| Formula | Symmetry | Case | Method | Result | experiment |
|---|---|---|---|---|---|
| Fe2Ca2N3 | #12 | - | r2SCAN | density 4.20 g/cm³; energy above competing phases 6 meV/atom; cohesive energy 4.71 eV/atom | - |
| Ga3ZnKP4 | #160 | - | PBEsol | density 3.83 g/cm³; energy above competing phases 35 meV/atom | - |
| BiAuNa4 | #141 | - | r2SCAN | density 4.34 g/cm³; energy above competing phases 111 meV/atom; cohesive energy 2.02 eV/atom | - |
| CuAuGaAlTe4 | I-4 | - | r2SCAN | density 6.28 g/cm³; energy above competing phases 36 meV/atom; cohesive energy 3.18 eV/atom | - |
| RbCuO | Cmcm | - | r2SCAN+U | density 3.91 g/cm³; energy above competing phases 7 meV/atom | - |
| Ti2GdRbO6 | #36 | - | r2SCAN | density 5.84 g/cm³; energy above competing phases 56 meV/atom; cohesive energy 6.35 eV/atom | - |
| Al2NaKSb8 | #31 | - | r2SCAN+rVV10 | density 4.76 g/cm³; energy above competing phases 10 meV/atom; cohesive energy 2.91 eV/atom | - |
| AlLiSi3C4 | #31 | - | r2SCAN | density 3.05 g/cm³; energy above competing phases 141 meV/atom; cohesive energy 5.65 eV/atom | - |
| SiO2 | #71 | - | r2SCAN | density 1.51 g/cm³; energy above competing phases 28 meV/atom; cohesive energy 6.44 eV/atom | SiO2 (hexagonal): density = 2650 kg/m³, or 2.65 g/cm³ (298 K); SiO2 (phase not stated): cohesive energy = 1861.3 kJ/mol (atomization enthalpy from thermochemical formation enthalpies) |
| CaBaPCl | #160 | - | r2SCAN+rVV10 | density 3.40 g/cm³; cohesive energy 4.27 eV/atom | - |
| VIrO4 | #109 | no spin | r2SCAN+U | density 8.27 g/cm³ | - |
| SnCa4Sr2GeS8 | #8 | - | r2SCAN+rVV10 | density 3.35 g/cm³; energy above competing phases 37 meV/atom; cohesive energy 4.75 eV/atom | - |
| AlSi2C4P | #121 | - | r2SCAN | density 3.23 g/cm³; energy above competing phases 118 meV/atom; cohesive energy 6.06 eV/atom | - |
| ZnCuPd5H3 | #107 | - | r2SCAN+rVV10 | density 10.48 g/cm³; energy above competing phases 31 meV/atom; cohesive energy 3.71 eV/atom; states at Fermi level 0.20 per eV per atom | - |
| AlCd2AgSe4 | #121 | - | r2SCAN+rVV10 | density 5.33 g/cm³; energy above competing phases -1 meV/atom; cohesive energy 3.26 eV/atom | - |
| WTe7O24 | #148 | - | r2SCAN | density 6.50 g/cm³ | - |
| NaKSi2O5 | #14 | - | r2SCAN+rVV10 | density 2.76 g/cm³; energy above competing phases -10 meV/atom; cohesive energy 5.66 eV/atom | - |
| TiYO3 | #62 | - | r2SCAN+U | density 4.29 g/cm³; energy above competing phases 62 meV/atom | - |
| VLiS2 | #164 | - | r2SCAN | density 3.21 g/cm³; energy above competing phases -24 meV/atom; cohesive energy 4.41 eV/atom | - |
| Be2ZnHgTe4 | #115 | - | r2SCAN+rVV10 | density 6.18 g/cm³; energy above competing phases 37 meV/atom; cohesive energy 2.88 eV/atom | - |
| Ce4CaBa3As8 | #166 | - | r2SCAN+rVV10 | density 5.63 g/cm³; energy above competing phases 49 meV/atom; cohesive energy 4.64 eV/atom | - |
| Cu3AsO3 | #161 | no spin | r2SCAN+U | density 5.04 g/cm³ | - |
| CuS | #129 | - | r2SCAN | density 4.47 g/cm³; cohesive energy 3.53 eV/atom; states at Fermi level 0.979 per eV per atom | CuS (P63/mmc): cohesive energy = 670.2 kJ/mol, or 3.473 eV per atom (standard enthalpy of atomisation at 298 K); CuS (hexagonal, P63/mmc): density = 4.6 g/cm³ (298 K) |
| Mg2CaP2 | #164 | - | r2SCAN+rVV10 | density 2.35 g/cm³; energy above competing phases -114 meV/atom; cohesive energy 3.74 eV/atom | - |